{"compound": "SrCr3Si", "space_group": "P21/m, No. 11", "method": "r²SCAN", "ΔHf [eV per atom]": -0.1}
{"compound": "HgReO3", "space_group": "Pm-3m", "method": "r²SCAN+rVV10", "ΔHf [eV per atom]": -1.1}
{"compound": "Ga4O3", "space_group": "P21/c, No. 14", "method": "r²SCAN", "ΔHf [eV per atom]": -1.5}
{"compound": "Si3PS", "space_group": "C2/m", "method": "r²SCAN+rVV10", "ΔHf [eV per atom]": -0.2}
{"compound": "TiRuO4", "space_group": "P21/c, No. 14", "method": "r²SCAN", "ΔHf [eV per atom]": -2.2}
{"compound": "TiRu2P3", "space_group": "Pmn21", "method": "r²SCAN+rVV10", "ΔHf [eV per atom]": -0.8}
{"compound": "TiCrSi2", "space_group": "Cmmm, No. 65", "method": "r²SCAN", "ΔHf [eV per atom]": -0.5}
{"compound": "MgZrAs2Se6", "space_group": "P-3m1, No. 164", "method": "r²SCAN+rVV10", "ΔHf [eV per atom]": -0.8}